{"compound": "SiO2", "space_group": "I41/amd", "method": "PBE+D3(BJ)", "energy relative to the P6222 structure [meV/atom]": 144.9}